Calculated properties

compacted SiO2 glass, reaction Si-O + HCl → Si-Cl + H-O of one molecule with one Si-O bond, scission of a representative 1.63 Å bond, with 4 O around the attacked silicon and 2 Si subtending 124° at the leaving oxygen by r2SCAN+rVV10 (remark: the glass is a bond-switching model) → zero-point vibrational energy correction for the pre-reactive complex with respect to the separated molecule and glass 0.09 eV
glassy GeO2, reaction Ge-O + NH3 → Ge-NH2 + H-O of one molecule with one Ge-O bond, single 1.77 Å bond picked for low TS energy, attacked Ge 4-fold coordinated by O, leaving O 2-fold coordinated by Ge, bond angle at that O 114° by r2SCAN+rVV10 (remark: a learned potential made the glass) → zero-point vibrational energy correction for the pre-reactive complex with respect to the separated molecule and glass 0.17 eV, zero-point energy (ZPE) contribution to the transition state energy, referenced to the isolated molecule and the empty glass 0.09 eV, ΔE_ZPE for the reaction (starting from the free gas and the empty glass) 0.11 eV